ωB97M-V//r²SCAN+rVV10 run on amorphous Si₃N₄ bearing 4.3 fluorine atoms and 4.3 NH groups per square nanometer, tetrakis(dimethylamido)hafnium adsorbed, 1.16 nm² cell (remark: not checked against measurements; one patch of a glass that a learned potential made; the slab has a lower form) finished: molecular adsorption energy (negative if bound) = -1.54 eV
optB88-vdW//r²SCAN+rVV10 run on methylated amorphous SiO2 (a model of SiOCH), with 2.8 Si-CH3 and 1.4 OH per nm², NH3 adsorbed on a full inhibitor layer of acetic acid (bound by AcOH + OH* → C2H3O2* + H2O; 0.7 per nm²), 1.45 nm² cell (remark: r2SCAN+rVV10 missed its lab check on layers' densities and losses; one patch of a glass that a learned potential made; the slab may have a lower form) finished: molecular adsorption energy (negative if bound) = -0.39 eV